DFT results

MgFeCrO4 (Imma) / r2SCAN+U / shear modulus: 75 GPa / Young's modulus: 198 GPa
BaTi2Nb2O6 (I4/mmm) / r2SCAN / density: 6.17 g/cm³ / energy above competing phases: 16 meV/atom / cohesive energy: 6.63 eV/atom / states at Fermi level: 0.08 per eV per atom
monoclinic Sr₃Ge₂O₇ (P2₁/c) / r2SCANh, of the electrons alone, at long wavelengths / refractive index: 1.685 / birefringence: 0.007
tetragonal Mn₆FeRh(100) slab (P4/mmm) / r2SCAN / work function: 4.1 eV